r2SCAN+U gives Ca2LaMoO6 [P21/c] an enthalpy of formation of -2.99 eV atom⁻¹.